Simulation summary

| Formula | Symmetry | Functional | Calculated band gap [eV] |
|---|---|---|---|
| Be$_{17}$Mg$_2$ | R$\bar{3}$m, no. 166 | DFT-HSE06 | 0.00 |